Computed values

* Ni3GaSi5 in P3m1: r2SCAN volume 13 Å³ per atom
* NbFeAl2 in Pbam: r2SCAN density 5.67 g/cm³, cohesive energy 4.85 eV/atom, states at Fermi level 0.379 per eV per atom
* Mn2Cu in C2/m: r2SCAN energy of formation 0.0 eV per atom
* orthorhombic TiS2 in #62: r2SCAN+rVV10 bulk modulus 55 GPa [expt.: TiS2 (P-3m1): bulk modulus 45.9 GPa]
* cubic CuNa3F6 in #206: r2SCAN+U, for its lowest face surface energy 0.52 J/m², ionisation energy of the face 7.05 eV
* HfSe3 in P21/m, (001) surface: r2SCAN+rVV10 surface energy 0.2 J/m²
* rhombohedral WMgN2 in #160: r2SCAN calculated band gap 0.5 eV
* orthorhombic LaReO7C(010) surface in #45: r2SCAN+rVV10 surface energy 0.2 J/m²
* trigonal Hg3Ta9N4 in #162: r2SCAN calculated band gap 0.0 eV
* ilmenite-type MgGeO3: a search for surface states (r2SCAN) calculated part of the gap that surface states fill 0.26 eV, calculated reach of filled surface states into the gap 0.09 eV, calculated reach of empty surface states into the gap 0.17 eV
* Ta3Co2Ni4 in I4/mmm: r2SCAN volume 13 Å³ per atom
* rhombohedral CdMgSr2As2Se in #160: HSE06 calculated least direct gap 1.69 eV, calculated band gap with spin-orbit coupling 1.59 eV